First-principles data

Cu$_{2}$O(100) slab with 5.6 bridge-bonded OH per nm² (native Cu oxide model), reaction Ru(EtCp)2 → C14H17Ru* + H* (by C-H scission, and then H2O leaves to the gas; Ru(EtCp)2 = bis(ethylcyclopentadienyl)ruthenium) at a full inhibitor layer of bis(dimethylamino)dimethylsilane (bound by SiMe2(NMe2)2 + H* → SiC4H12N* + C2H7N; 1.4 per nm²), 1.43 nm² cell
functional: rev-vdW-DF2//r2SCAN+rVV10
remark: not checked against measurements
apparent barrier (transition state vs. separated reactants): 0.93 eV
activation energy E$_{a}$ referenced to the adsorbed state: 1.62 eV
transition-state energy difference between the inhibited and uninhibited surfaces (inhibited − uninhibited, each at its best site): 0.23 eV
reaction energy to the adsorbed products, relative to the separated reactants: 0.62 eV
overall energy change of reaction from isolated reactants to isolated products: 1.28 eV

rubidium–platinum neutral-atom pair in isolation, lowest electronic state found
functional: scalar-relativistic r2SCAN
energy of the second-lowest electron configuration found relative to the lowest at r = 0.35 Å: 0.47 eV
energy of the second-lowest electron configuration found relative to the lowest at r = 0.4 Å: 0.48 eV
energy of the second-lowest electron configuration found relative to the lowest at r = 0.45 Å: 0.94 eV
energy of the second-lowest electron configuration found relative to the lowest at r = 0.5 Å: 0.31 eV
energy of the second-lowest electron configuration found relative to the lowest at r = 0.6 Å: 0.71 eV
energy of the second-lowest electron configuration found relative to the lowest at r = 0.7 Å: 0.95 eV

amorphous In-Ga-Zn oxide (In:Ga:Zn = 3:2:1), O atom (neighbours Ga at 1.86 Å (which has 4 O), In at 2.13 Å (4 O), In at 2.44 Å (6 O), In at 2.44 Å (6 O); 2.93 Å from the defect) at an O vacancy (charge +1; the missing O was bonded to 3 In and 1 Ga; nearest metals In at 1.9 Å, In at 2.3 Å, In at 2.5 Å, Ga at 2.8 Å and In at 3.8 Å)
functional: LAK on r2SCAN geometries
remark: not checked against measurements; a learned potential made the glass; it may ionize in a larger cell; this form is never the stable one in HSE06
¹⁷O isotropic hfcc: -53.1 MHz
principal ¹⁷O hyperfine coupling constant of smallest magnitude: -41.8 MHz
intermediate-magnitude principal value of the ¹⁷O hyperfine tensor: -42.1 MHz
principal ¹⁷O hyperfine coupling constant of largest magnitude: -75.3 MHz

diamond cubic Si (Fd-3m), Ta on Si's site, charge -1, spin 1, about Td symmetry, nucleus: Ta with 4 Si at 2.49 Å, part of the defect and with the most spin
functional: HSE06 hybrid DFT
remark: transition-metal guests' couplings missed their lab check; much of the isotropic part may be the PAW potential's error; the PAW potential made test molecules' isotropic parts too large; the orbital term is left out, and may be large; the isotropic part lacks core polarization; in a test radical the isotropic part was over 25% off the all-electron value
A$_{iso}$(¹⁸¹Ta): -85.9 MHz

Si at the (10-12)[1-210] symmetric tilt boundary in hexagonal close-packed Ru, 1.46 solute atoms per nm²
functional: r2SCAN meta-GGA
remark: this method missed its lab check
min. E$_{seg}$, E(most stable segregation site) − E(most stable site in bulk Ru): -1.07 eV

first intermediate in the aqueous cleavage of the B-N bond of B(OH)2-NHBH2 (a cluster model of boron nitride) by HF, 3 further explicit waters, etchant at 1 mol/L, associative path; at this point: adduct
functional: ωB97M-V/SMD//B3LYP-D4
WBI of the B–N bond to the leaving group: 0.79
IAO-derived charge of the boron center: 0.91 e
IAO charge q(N) of the leaving atom: -0.81 e
Wiberg bond order of the new B–F bond: 0.64

hydroxylated α-Al2O3(0001), with 15.3 bridging OH per nm², band of the bend of OH bonded to two Al (mixed with the rock of CH3 bonded to Si; the lower in wavenumber of 2 such; 2 modes per cell) at the reacting site after the step O-H* + SiMe2(NMe2)2 → O-SiMe2(NMe2)* + HNMe2, 1.4 nm² cell
functional: DFT (PBEsol)
remark: not checked against measurements; the product may have lower forms; less sure, as it couples to atoms that were held; rough, from few k-points
infrared band strength per cell, summed over the two in-plane axes: 71 km/mol

molecular O$_{2}$ trapped interstitially in an amorphous In/Ga/Zn oxide, In:Ga:Zn = 1:2:1, at a site beside a void where it rests at charge 0 as a triplet O2 molecule, with O bonded to In at 2.59 Å, and O bonded to In at 2.45 Å
functional: HSE06 (relaxed in HSE06)
remark: a learned potential made the glass; not checked against measurements, and a related check on crystals missed; one site in one model; includes a lasting rearrangement of the glass
defect correlation energy U_eff: 0.90 eV

the gas-phase dissociative ionization e⁻ + As(NMe2)2 → As(NMe2)⁺ + NMe2 + 2 e⁻
functional: r2SCAN-D4//ωB97X-D3(BJ)
remark: not checked against measurements
reaction threshold energy from thermochemistry at 0 K: 9.03 eV

methylated amorphous SiO2 (a model of SiOCH), with 2.8 Si-CH3 and 1.4 OH per nm², reaction [C8H18O3P]* + Ru(tmm)(CO)3 → [C8H18O3P]Ru(tmm)(CO)2* + CO (Ru(tmm)(CO)3 = tricarbonyl(trimethylenemethane)ruthenium) at a full inhibitor layer of octylphosphonic acid (bound by OctPO3H2 + OH* → PC8H18O3* + H2O; 0.7 per nm²), 1.45 nm² cell
functional: ωB97M-V//r2SCAN+rVV10
remark: not checked against measurements; one patch of a glass that a learned potential made; the slab may have a lower form
reaction energy to the adsorbed products, relative to the separated reactants: 0.63 eV

gas-phase dissociation PhOMe → C7H7O (SMILES [CH2]Oc1ccccc1) + H, parent molecule: anisole
functional: CCSD(T)//ωB97X-D3(BJ)
remark: not checked against measurements
bond strength (BDE, 0 K): 4.15 eV

(Ca, Zr) co-doped layered hexagonal AlN with 4.17% Ca and 4.17% Zr on the cation sites, layers held flat, stress-free, one quasi-random Al44Ca2Zr2N48 cell
functional: HSE06 on r2SCAN+rVV10 geometries
remark: not checked against measurements
ΔE$_{VBM}$ with respect to the wurtzite phase (aligned at anion sites): 0.82 eV
conduction-band offset relative to the wurtzite phase, aligned at the anions: -0.20 eV